Simulation summary

Calculations on monoclinic thallium scandium tin selenide (Tl2Sc2SnSe6) (No. 12) with r2SCAN+rVV10 yield an electron mass (at 2° from a) of 0.42 m_e, an electron mass (along b) of 0.48 m_e and an electron mass (at 2° from the normal to the ab plane) of 3.5 m_e.

With r2SCAN+rVV10, we obtain for TlLaI (P-3m1) an electron mass (in the ab plane) of 0.66 m_e and an electron mass (along c) of 2.3 m_e.

Calculations on orthorhombic rubidium indium hydride (RbInH2) (No. 62) with r2SCAN yield an electron mass (along b) of 0.090 m_e, an electron mass (along c) of 2.9 m_e and an electron mass (along a) of 4.0 m_e.

With r2SCAN+U+rVV10, we obtain for monoclinic potassium titanium chloride (KTiCl4) (No. 15) an electron mass (at 2° from c) of 2.6 m_e, an electron mass (along b) of 9.1 m_e and an electron mass (at 2° from the normal to the bc plane) of 20 m_e.

Calculations on triclinic Li4CrSbPo2O12 (No. 1) with r2SCAN yield an electron mass (at 2° from [110]) of 3.7 m_e, an electron mass (at 14° from [1−10]) of 6.7 m_e and an electron mass (at 14° from the normal to the ab plane) of 21 m_e.

Calculations on orthorhombic calcium tin telluride (CaSn4Te5) (No. 71) with r2SCAN+rVV10 yield an electron mass (along b) of 0.056 m_e, an electron mass (along a) of 0.45 m_e and an electron mass (along c) of 0.95 m_e.

With r2SCAN+U, we obtain for trigonal thallium gallium uranium bromide (TlGaUBr6) (No. 163) an electron mass (in the ab plane) of 33 m_e and an electron mass (along c) of 19 m_e.

Calculations on monoclinic YSbS3 (No. 11) with r2SCAN+rVV10 yield an electron mass (along b) of 0.32 m_e, an electron mass (at 8° from the normal to the ab plane) of 1.9 m_e and an electron mass (at 8° from a) of 10 m_e.

Calculations on monoclinic V(CO3)2 (No. 14) with r2SCAN+U yield an electron mass (at 25° from the normal to the bc plane) of 1.9 m_e, an electron mass (at 6° from [10−1]) of 3.1 m_e and an electron mass (along b) of 4.5 m_e.

Calculations on triclinic OsBr3Cl2 (No. 2) with r2SCAN+rVV10 yield an electron mass (at 2° from [11−1]) of 3.2 m_e, an electron mass (at 17° from [011]) of 12 m_e and an electron mass (at 11° from [1−10]) of 46 m_e.

With r2SCAN, we obtain for orthorhombic Na3B3O5(OH)2 (No. 62) an electron mass (along b) of 0.45 m_e, an electron mass (along a) of 0.62 m_e and an electron mass (along c) of 0.71 m_e.

With r2SCAN+rVV10, we obtain for trigonal potassium strontium bismuth chloride (KSrBiCl6) (No. 163) an electron mass (in the ab plane) of 3.7 m_e and an electron mass (along c) of 8.5 m_e.

With r2SCAN+rVV10, we obtain for Rb2TeS (Pnma) an electron mass (along a) of 1.1 m_e, an electron mass (along c) of 1.4 m_e and an electron mass (along b) of 2.0 m_e.

With r2SCAN, we obtain for orthorhombic La2Pr2O4Se3 (No. 38) an electron mass (along a) of 0.10 m_e, an electron mass (along b) of 1.6 m_e and an electron mass (along c) of 2.7 m_e.

With r2SCAN, we obtain for orthorhombic potassium lead vanadium oxide (KPbVO4) (No. 62) an electron mass (along c) of 2.9 m_e, an electron mass (along b) of 5.7 m_e and an electron mass (along a) of 8.3 m_e.

With r2SCAN+U+rVV10, we obtain for monoclinic Mn4SiO4(TeO3)Cl2 (No. 11) an electron mass (along a) of 2.4 m_e, an electron mass (along b) of 13 m_e and an electron mass (normal to the ab plane) of 36 m_e.

With r2SCAN, we obtain for K2NaLiS2 (Ibam) an electron mass (along b) of 0.33 m_e, an electron mass (along a) of 0.35 m_e and an electron mass (along c) of 0.37 m_e.

With r2SCAN, we obtain for orthorhombic NaYSiO4 (No. 62) an electron mass (along c) of 0.54 m_e, an electron mass (along b) of 0.54 m_e and an electron mass (along a) of 0.55 m_e.

Calculations on C8H9BF5NS (P-1) with r2SCAN+rVV10 yield an electron mass (at 24° from a) of 0.90 m_e, an electron mass (at 25° from the normal to the ac plane) of 1.2 m_e and an electron mass (at 13° from c) of 2.2 m_e.

Calculations on C6H12N2O7Te (P-1) with r2SCAN+rVV10 yield an electron mass (at 15° from a) of 1.1 m_e and an electron mass (at 15° from b) of 1.6 m_e.

With r2SCAN, we obtain for AgGaMo2O8 (P-3m1) an electron mass (in the ab plane) of 2.2 m_e and an electron mass (along c) of 7.2 m_e.

With r2SCAN+rVV10, we obtain for orthorhombic potassium cadmium chloride (K2CdCl4) (No. 55) an electron mass (along c) of 0.41 m_e, an electron mass (along b) of 0.51 m_e and an electron mass (along a) of 0.57 m_e.

Calculations on rhombohedral calcium vanadium bromide (Ca3VBr8) (No. 166) with r2SCAN+U+rVV10 yield an electron mass (in the ab plane) of 2.1 m_e and an electron mass (along c) of 2.7 m_e.

Calculations on hexagonal rubidium magnesium oxide (Rb6MgO4) (No. 186) with r2SCAN yield an electron mass (in the ab plane) of 0.53 m_e and an electron mass (along c) of 0.54 m_e.

With r2SCAN+rVV10, we obtain for orthorhombic calcium yttrium gold telluride (CaYAuTe3) (No. 63) an electron mass (along a) of 0.33 m_e, an electron mass (along b) of 1.3 m_e and an electron mass (along c) of 1.7 m_e.

Calculations on monoclinic C18H12CuN2O2 (No. 14) with r2SCAN+rVV10 yield an electron mass (at 7° from [10−1]) of 20 m_e, an electron mass (along b) of 28 m_e and an electron mass (at 19° from [101]) of 35 m_e.

Calculations on orthorhombic calcium manganese oxide (CaMnO2) (No. 59) with r2SCAN+U yield an electron mass (along a) of 0.37 m_e, an electron mass (along c) of 0.39 m_e and an electron mass (along b) of 0.41 m_e.

With r2SCAN+rVV10, we obtain for monoclinic C9H18S2Te (No. 4) an electron mass (along a) of 1.1 m_e, an electron mass (along b) of 7.0 m_e and an electron mass (normal to the ab plane) of 23 m_e.

With r2SCAN, we obtain for Ag2MgO4 (I41/a) an electron mass (in the ab plane) of 1.7 m_e and an electron mass (along c) of 3.1 m_e.

With r2SCAN, we obtain for trigonal thallium silver rhodium fluoride (TlAgRhF6) (No. 149) an electron mass (in the ab plane) of 13 m_e and an electron mass (along c) of 9.4 m_e.

Calculations on triclinic ReHCl6 (No. 2) with r2SCAN+rVV10 yield an electron mass (along c) of 0.82 m_e and an electron mass (along [1−10]) of 11 m_e.

With r2SCAN+rVV10, we obtain for trigonal rubidium magnesium aluminum chloride (RbMgAlCl6) (No. 163) an electron mass (in the ab plane) of 0.54 m_e and an electron mass (along c) of 0.49 m_e.